ScMgNO in P4/mmm, no. 123, yttrium dopant on a scandium site, 1 out of 8 by DFT-r2SCAN => cell length a 3.146 Å, lattice constant c 4.388 Å, doped-site bond distance d_avg, averaged over the 6 nearest neighbours 2.278 Å, relative change in mean atomic volume 2.399 %
LaOBr, (101)-oriented film, thickness of about 14 Å, with substitution of the outermost La by Bi by DFT-PBEsol => average nearest-neighbor distance 2.580 Å, distance between the outermost atomic planes 13.06 Å, nearest-neighbour distance from a substitution site to the rest of the slab 2.089 Å
Sn2Mg6Sr in P4/mmm, no. 123, antimony dopant on a tin site, 1 out of 8 by r2SCAN+SOC (remark: doubtful: it includes the strain energy of another functional's geometry) => substitutional energy -0.41 eV
CdHgC4N4S4 in P1, neutral C interstitial, 28-atom cell, from the pure elements by SOGGA (remark: doubtful: it includes the strain energy of another functional's geometry) => ΔEf 2.60 eV
(10-10)-oriented AlY6Sb2 surface in P-62m, no. 189, film thickness 7.1 Å by DFT-PBEsol => surface energy 1.04 J m⁻²
Al2Ga2RhRu3Ta4 in Imm2, no. 44 by DFT-r2SCAN => N(E) within ~0.4 eV of EF 0.461 states/eV per atom, GH 66.69 GPa, E_VRH 181.5 GPa, νH 0.361, polycrystalline P-wave velocity 5.030 km s⁻¹, transverse acoustic velocity vT in polycrystalline form 2.347 km s⁻¹
TiSc4N5 in I4/mmm, no. 139 by DFT-PBEsol => K0 227 GPa
Zn4CdMg3O8 in P3m1, no. 156, neutral zinc monovacancy (site 1 of 4), periodic cell with 48 atoms by r2SCAN+D3(BJ) (remark: doubtful: the moment doesn't fit the electron count, so bands are partly filled on this k-mesh) => M_tot per cell 1.837 Bohr magnetons, largest atomic spin magnetic moment 0.349 Bohr magnetons
Sn4NbS6Se4 in P3m1, no. 156, bismuth dopant on a selenium site (site 3 of 4), 1 out of 12 by DFT-r2SCAN (remark: doubtful: the cells may differ in a second way, such as a distortion that only some of them made, so their differences needn't come from the stated change) => N(E) within ~0.4 eV of EF 0.174 states/eV per atom
Pt4La3Ge4 in Immm, no. 71, neutral lanthanum monovacancy (12-fold site), periodic cell with 33 atoms by DFT-PBEsol => N(E) within ~0.4 eV of EF 0.685 states/eV per atom
CdZnCu4Si2S4Se4 in P1, no. 1 by DFT-r2SCAN => theoretical density 4.823 g/cm³, average nearest-neighbor distance 2.259 Å, cell length a 6.574 Å, unit-cell parameter b 6.631 Å, lattice constant c 7.752 Å, average bond length from Zn to its 4 closest atoms 2.449 Å
Al3Fe2Si in Fd-3m, no. 227, gallium dopant on a silicon site, 1 out of 4 by r2SCAN+rVV10 => N(E) within ~0.4 eV of EF 0.544 states/eV per atom
GaNbTiC in P-6m2, no. 187, hafnium dopant on a niobium site, 1 out of 8 by DFT-HSE06 => substitutional energy -0.10 eV
SnPbZn2Rb4 in Amm2, no. 38 by DFT-PBEsol => atomic volume 38.5 Å3/atom
RuBi2O6 in C2/m, S substituting for Bi (8-fold site), 1 in 8 by BEEF-vdW => N(E) within ~0.4 eV of EF 0.417 states/eV per atom
(100)-oriented RuLaGe3 surface in I4mm, no. 107, film thickness 6.6 Å by DFT-PBEsol => work function φ 4.06 eV
IrAl3 in P63/mmc by DFT-r2SCAN => theoretical E_gap 0.00 eV
LuSBr in Pmmn, no. 59, phosphorus dopant on a sulfur site, 1 out of 8 by SevenNet-l3i5+D3(BJ) (machine-learned potential) => substitutional energy 2.81 eV
(100)-oriented AgNiSrGe surface in P4/nmm, no. 129, film thickness 4.0 Å by DFT-r2SCAN => N(E) within ~0.2 eV of EF 0.904 states/eV per atom
Chevrel-phase Mo6YS8, neutral sulfur monovacancy (next to 4 Mo), periodic cell with 30 atoms by DFT-PBEsol => N(E) within ~0.4 eV of EF 0.387 states/eV per atom
Zr4Sc in C2/m, no. 12, niobium dopant on a zirconium site, 1 out of 24 by MACE-MPA-0 (machine-learned potential) => substitutional energy 0.41 eV
PbSnNi4Yb2 in P4/mmm, no. 123 by AM05 (remark: doubtful) => N(E) within ~0.4 eV of EF 0.651 states/eV per atom
CuC3NH4I, neutral nitrogen monovacancy in a sheet, periodic cell with 40 atoms by DFT (LDA) (remark: doubtful: the moment doesn't fit the electron count, so bands are partly filled on this k-mesh) => M_tot per cell 0.778 Bohr magnetons, largest atomic spin magnetic moment 0.080 Bohr magnetons
W2Nb2CN3 in P3m1, no. 156, bismuth dopant on a tungsten site (site 1 of 4), 8.33% Bi doping by DFT-PBEsol => N(E) within ~0.4 eV of EF 0.280 states/eV per atom
SnZn4Au3Ca2 in P-4m2, no. 115, neutral boron interstitial, periodic cell with 30 atoms by DFT-PBEsol => N(E) within ~0.4 eV of EF 0.395 states/eV per atom
(11-20)-oriented SnAg3Mg4 surface in R-3m, no. 166, film thickness 4.7 Å by DFT-PBEsol => surface energy 0.76 J m⁻²
Nb2LaO6 in C2/m, no. 12 by DFT-PBEsol => N(E) within ~0.2 eV of EF 0.088 states/eV per atom, GH 60.94 GPa, E_VRH 158.7 GPa, νH 0.302, polycrystalline P-wave velocity 6.228 km s⁻¹, transverse acoustic velocity vT in polycrystalline form 3.317 km s⁻¹
NbZr2Hf2S10 in P3m1, no. 156, selenium dopant on a sulfur site (site 4 of 10), 1 out of 30 by rVV10 => substitutional energy 0.64 eV
(110)-oriented ZnCuAs surface in F-43m, no. 216, film thickness 4.1 Å by DFT-HSE06 (remark: doubtful: this k-mesh is coarse for a metal) => IP 4.10 eV
CrOF3 in P41, V substituting for Cr, 1 in 8 by DFT (LDA) (remark: doubtful) => theoretical max. energy gap near EF 1.857 eV
(100)-oriented PtRu6 surface in C2/m, no. 12, film thickness 4.4 Å by DFT-HSE06 => work function φ 4.69 eV
Y4SbAsSe2 in P2/m, no. 10 by DFT-HSE06 => N(E) within ~0.4 eV of EF 0.315 states/eV per atom